DFT results

Compound	Space group	Functional	Volumetric mass density [g cm⁻³]	Mean nearest-neighbour (NN) spacing [Å]	Length of lattice vector a [Å]	Length of lattice vector c [Å]	Average bond length from S to its 4 closest atoms [Å]
tetragonal Zn2STe	No. 122	DFT-PBEsol	5.193	2.411	5.715	11.37	2.343